Formula; System; Method; Remark; Minimum pseudocubic lattice parameter [Å]; Second-longest pseudocubic lattice parameter [Å]; Pseudocubic long-axis length [Å]
m-ZrO2 (space group P21/c) with substitutional Y at 3.12% and Sc at 3.12% of cation sites plus charge-compensating vacancies at 1.56% of O sites; stress-free, Zr30YScO63 SQS supercell, one configuration; PBEsol; not checked against measurements; 5.143; 5.214; 5.297
tetragonal (P42/nmc) Hf0.5Zr0.5O2 with Sm on 18.8% of the cation sites and compensating vacancies on 4.69% of the O sites; stress-free, one quasi-random Hf13Zr13Sm6O61 cell; PBEsol; "not checked against measurements; the tetragonal cell is distorted, and is tetragonal only on average; nearer to cubic than to tetragonal"; 5.146; 5.148; 5.150
antipolar orthorhombic Pbca ZrO2 with a strontium cation fraction of 3.12% and a compensating oxygen-vacancy concentration of 1.56% of O sites; epitaxial constraint: polar phase (111), biaxial strain -3%, orientation of lowest energy for this phase, 1 SQS, Zr31SrO63; r²SCAN+rVV10; not checked against measurements; 4.995; 5.062; 5.212
P42/nmc tetragonal Hf0.5Zr0.5O2, Pb on 9.38% of cation sites, compensating O vacancies on 4.69% of O sites; stress-free, Zr15Hf14Pb3O61 SQS supercell, one configuration; PBEsol; "not checked against measurements; the tetragonal cell is distorted, and is tetragonal only on average"; 5.099; 5.139; 5.196
antipolar orthorhombic (Pbca) ZrO2 with Te on 12.5% of the cation sites; stress-free, one quasi-random Zr28Te4O64 cell; LDA; not checked against measurements; 5.024; 5.064; 5.242
non-polar orthorhombic (Pbcn) HfO2 with Sr on 3.12% of the cation sites and compensating vacancies on 1.56% of the O sites; clamped to the polar phase's (001) plane at -1% biaxial strain, in its own lowest orientation, one quasi-random Hf31SrO63 cell; r²SCAN; not checked against measurements; 4.985; 5.207; 5.685
tetragonal (P42/nmc) ZrO2 with Al on 3.12% of the cation sites, Sc on 3.12% of the cation sites and compensating vacancies on 1.56% of the O sites; stress-free, one quasi-random Zr30AlScO63 cell; PBEsol; not checked against measurements; 5.061; 5.061; 5.152
monoclinic ZrO2, space group P21/c, with Ge substituted on 6.25% of the cation sublattice; epitaxial constraint: polar phase (001), biaxial strain +2%, orientation of lowest energy for this phase, 1 SQS, Zr30Ge2O64; LDA; not checked against measurements; 5.073; 5.098; 5.333
oxygen-deficient antipolar Pbca Hf0.5Zr0.5O2 with cation fractions of 12.5% La and 6.25% Ti compensated by vacancies at 3.12% of the oxygen positions; stress-free, Hf13Zr13La4Ti2O62 SQS supercell, one configuration; r²SCAN+rVV10; not checked against measurements; 5.071; 5.154; 5.281
monoclinic (P21/c) Hf0.5Zr0.5O2 with uncompensated vacancies on 3.12% of the O sites; clamped to the polar phase's (111) plane at 0% biaxial strain, in its own lowest orientation, one quasi-random Hf16Zr16O62 cell; LDA; "not checked against measurements; the monoclinic phase is strongly distorted"; 5.033; 5.134; 5.310
tetragonal P42/nmc Hf0.5Zr0.5O2 with Sc and Ta substituting 12.5% and 12.5% of the cations, respectively; stress-free, Hf12Zr12Sc4Ta4O64 SQS supercell, one configuration; HSE06; "not checked against measurements; the tetragonal cell is distorted, and is tetragonal only on average"; 5.054; 5.072; 5.250
tetragonal (P42/nmc) ZrO2 with Al on 12.5% of the cation sites and compensating vacancies on 3.12% of the O sites, with the dopants filling adjacent cation planes in turn, normal to the polar phase's a axis; no applied stress or strain, modeled with a Zr28Al4O62 cell; LDA; not checked against measurements; 5.000; 5.018; 5.091
antipolar orthorhombic Pbca Hf0.5Zr0.5O2 with a gallium cation fraction of 6.25% and a compensating oxygen-vacancy concentration of 1.56% of O sites; epitaxial constraint: polar phase (111), biaxial strain -2%, orientation of lowest energy for this phase, 1 SQS, Hf15Zr15Ga2O63; PBEsol; not checked against measurements; 4.960; 5.028; 5.182
Gd,Sc-codoped t-HfO2 (P42/nmc) with 3.12% Gd and 3.12% Sc on the cation sublattice and 1.56% of O sites vacant for charge compensation; stress-free, Hf30GdScO63 SQS supercell, one configuration; r²SCAN; "not checked against measurements; the tetragonal cell is distorted, and is tetragonal only on average"; 5.076; 5.105; 5.213
P42/nmc tetragonal HfO2, La on 6.25% of cation sites, compensating O vacancies on 1.56% of O sites; stress-free, Hf30La2O63 SQS supercell, one configuration; r²SCAN; "not checked against measurements; the tetragonal cell is distorted, and is tetragonal only on average"; 5.126; 5.137; 5.170
monoclinic ZrO2, space group P21/c, with Ge substituted on 6.25% of the cation sublattice; stress-free, Zr30Ge2O64 SQS supercell, one configuration; LDA; not checked against measurements; 5.073; 5.129; 5.270